DFT results

Calculations on Pd_C in cubic diamond (carbon) (spin-1/2 defect with charge +1 in a roughly C_3v configuration) with HSE06 yield a total spin-up minus spin-down population of the C atoms of 0.80 electrons and a total spin-up minus spin-down population of the Pd atoms of 0.20 electrons.

Calculations on Co on Si's site in 3C-SiC in F-43m (3C polytype, charge -1, spin 2, about D2d symmetry) with PBEsol on HSE06 geometries (remark: not a gapped ground state in this method) yield a total spin-up minus spin-down population of the C atoms of 1.24 electrons, a total spin-up minus spin-down population of the Co atoms of 2.28 electrons and a total spin-up minus spin-down population of the Si atoms of 0.47 electrons.

Calculations on a C_O-Hf_Zr pair in monoclinic zirconium oxide (q = +3, S = 1/2, 3-fold coordinated O site with a mean Zr–O distance of 2.09 Å, approximate C1 symmetry) with PBEsol on HSE06 geometries yield a total spin-up minus spin-down population of the C atoms of 0.46 electrons, a total spin-up minus spin-down population of the Hf atoms of 0.05 electrons, a total spin-up minus spin-down population of the O atoms of 0.32 electrons and a total spin-up minus spin-down population of the Zr atoms of 0.16 electrons.

Calculations on a C_O-Mg_Hf pair in orthorhombic hafnium dioxide (HfO2) in Pca2_1 (q = +1, S = 1/2, 3-fold coordinated O site with a mean Hf–O distance of 2.10 Å, approximate C1 symmetry) with HSE06 (remark: the electron may be partly the host's own) yield a total spin-up minus spin-down population of the C atoms of 0.58 electrons, a total spin-up minus spin-down population of the Hf atoms of 0.11 electrons, a total spin-up minus spin-down population of the Mg atoms of 0.02 electrons and a total spin-up minus spin-down population of the O atoms of 0.29 electrons.